Computed values

formula & theory & remark & energy of Mo in the substitutional position above its ground-state configuration there [eV] & energy of the Mo–vacancy complex on Cu sites above the most stable Mo configuration there [eV] \\
\hline
intragranular diffusion of Mo in bulk Cu & DFT (r2SCAN) & this method missed its lab check & 0.00 & 1.12 \\